Simulation summary

amorphous InGaZnO4 generated with a cooling rate of 3 K/ps, O atom (neighbours Ga at 1.80 Å (which has 3 O), Ga at 1.83 Å (4 O), Zn at 2.00 Å (4 O); 2.49 Å from the defect) at an O vacancy (charge +1; the missing O was bonded to 3 Ga; nearest metals Ga at 1.8 Å, Ga at 2.0 Å, Ga at 2.4 Å, Ga at 2.8 Å and Zn at 3.4 Å) | LAK on r²SCAN geometries (remark: a learned potential made the glass; this form is never the stable one in HSE06) | integrated s spin density within the atom's PAW sphere: 0.005 electrons | p component of the local spin magnetization in the PAW sphere: 0.068 electrons